Computed values

gaseous BaMe2⁻, doublet, anion of: dimethylbarium by ωB97X-D3(BJ) => zero-point energy correction 1.708 eV
zinc-blende aluminum monophosphide, oxygen interstitial, q = -2, without phonon-carrier scattering by HSE06 (partly with r²SCAN force constants) + T-matrix and Boltzmann transport (remark: the same calculation in r2SCAN missed its lab check on dopants that give free carriers; the defect's scattering is probably a little low) => number density of defects degrading the 300 K lattice thermal conductivity by 10% 6.5e+18 cm⁻³, number density of defects degrading the 300 K lattice thermal conductivity by 50% 8.5e+19 cm⁻³
α-Al2O3 (space group R-3c), W on Al's site by hybrid DFT (HSE06) (remark: spin-orbit coupling matters here, and is left out; less sure for a partly filled d or f shell; the host's gap may be too narrow) => triple donor level (3+/2+) above Ev 2.33 eV, triple donor level (3+/2+) below Ec 5.78 eV, double donor level (2+/+) above Ev 3.16 eV, double donor level (2+/+) below Ec 4.95 eV, donor level (+/0) above Ev 4.27 eV, donor ionization energy (+/0) 3.84 eV
O-terminated TiN(111) with 1 ML O on the sites of the next N layer and H on 1/3 of the O atoms, HfCl4 adsorbed, A = 0.93 nm² per cell by transition-state theory on optB88-vdW//r²SCAN+rVV10 (remark: not checked against measurements; includes a surface proton's move) => Arrhenius activation energy of molecular desorption at 250 °C 1.29 eV, decadic logarithm of the molecular desorption rate constant in s⁻¹ at 150 °C 2.7, decadic logarithm of the molecular desorption rate constant in s⁻¹ at 250 °C 5.6, decadic logarithm of the molecular desorption rate constant in s⁻¹ at 350 °C 7.6, decadic logarithm of the molecular desorption rate constant in s⁻¹ at 450 °C 9.0